At the DFT-r2SCAN level, IrGe$_2$ (No. 225) shows a D(E) averaged from about 0.2 eV below to about 0.2 eV above E$_F$ of 0.400 states/eV per atom, a directionally averaged bare plasma frequency of 6.390 eV and a mean ρ$_0$ × λ over crystal directions of 10.80 10⁻¹⁶ Ω m².